PBEsol+U run on Na₄UO₅(001) [I4/m], 9.2 Å film finished: electron affinity = 1.3 eV
r²SCAN+D3(BJ)-ATM run on Re2STe3 [P-1], sheet, 1 layer finished: electron affinity = 3.9 eV
HISS+SOC run on Ca₂PbI₆ [P-31m], 2D sheet, 1 layer finished: electron affinity = 3.5 eV
HSE06 hybrid DFT run on ordered Cd₀.₈Hg₀.₂S₀.₈Te₀.₂(010) [Cm], 6.3 Å film finished: electron affinity = 3.8 eV
DFT (PBEsol) run on ordered InAs₀.₂Sb₀.₈(010) [Cm], 9.1 Å film finished: electron affinity = 3.8 eV
DFT (PBEsol) run on ordered GeS₀.₂₅Se₀.₇₅, 2D sheet finished: electron affinity = 3.4 eV
optB88-vdW run on SrHN(001) [Cmcm], 16.3 Å film finished: electron affinity = 1.7 eV
DFT-LDA run on CsAgCl₂(001) [Cmcm], 8.3 Å film finished: electron affinity = 3.2 eV
HSE06+D3(BJ) run on In₂Sb₄Se₄Te₅ [Cm], 2D sheet, 2 layers finished: electron affinity = 4.8 eV
MS0 run on Li₂SeI₆ [R-3], 2D sheet, 1 layer finished: electron affinity = 4.4 eV
DFT (PBEsol) run on Ca₂LaSbO₆(001) [P2₁/c], 4.1 Å film finished: electron affinity = 2.0 eV
DFT (PBEsol) run on AgTlO₂(11-20) [R-3m], 8.6 Å film finished: electron affinity = 5.2 eV